With HSE, we obtain for Ru on Al's site in wurtzite AlN (P63mc) (charge +2, spin 1/2, about Cs symmetry, nucleus: Ru with 4 N at 1.86 to 1.96 Å, part of the defect and with the most spin) a net spin on the atom (in its Voronoi cell) of 0.687 electrons, a net s spin on the atom (in its PAW sphere) of 0.003 electrons, a net p spin on the atom (in its PAW sphere) of -0.005 electrons, a net d spin on the atom (in its PAW sphere) of 0.672 electrons and a net f spin on the atom (in its PAW sphere) of -0.001 electrons.
With PBEsol on HSE06 geometries, we obtain for Ti on Mg's site next to a vacancy of Mg in MgO (Fm-3m) (charge +1, spin 1/2, about Cs symmetry, nucleus: Ti with 6 O at 1.87 to 2.11 Å, part of the defect, 4.57 Å from the atom with the most spin) (remark: HSE06, which gave the structure, may spread the hole too far) a net spin on the atom (in its Voronoi cell) of -0.001 electrons.